Simulation summary

Formula & Case & Theory & Remark & Bader charge of that O [e] \\
\hline
O_i in a-In-Ga-O (In:Ga = 1:1) & total charge -1, r(O–Ga) = 2.15 Å, r(O–In) = 2.19 Å and 2.44 Å & r²SCAN & a learned potential made the glass & -0.88 \\